Computed values

Compound & System & Functional & Remark & Binding energy E$_b$ of the aluminum 2p3/2 level with respect to the vacuum level of the surface without adsorbates (calibrated to one measured line) [eV] \\
\hline
amorphous Al$_2$O$_3$ surface at a coverage of 7.2 OH per nm² & surface Al atom (bonded to 4 O, and to Cl of the adsorbate; 1.5 Å below the adsorbate-free surface's top heavy atom) beside reacted HCl (split into Cl (on Al) and H (on O)), coverage = 0.90/nm2 & r2SCAN ΔSCF on r2SCAN+rVV10 geometries & its lab check passed, but had no case like this; one small patch, and a learned potential made the glass; the surface is metastable, as it has a lower form; its calibration, in a metal, may not carry over; other products may be lower & 79.94 \\